First-principles data

| compound | space group | system | theory | result |
|---|---|---|---|---|
| Ti₅RhPd₄ | #123 | Sc-for-Ti substitution (ScTi) (site 1 of 3), 1 out of 20 | r²SCAN | energy of substitution -0.22 eV |
| PbCdOCl₂ | #14 | neutral missing Cl atom (VCl) (2-fold site), periodic cell with 40 atoms | HSE06 | average outward displacement of the defect's nearest neighbors -0.166 Å; largest displacement of a host atom 0.334 Å |
| Hf₂Rh | #227 | Sc-for-Hf substitution (ScHf) (6-fold site), 1 out of 16 | r²SCAN+SOC | DOS within ~0.4 eV of EF 0.831 states/eV per atom |
| Al₈As₃PSb₄ | #5 | - | evGW@r²SCAN | computed electronic band gap 1.81 eV |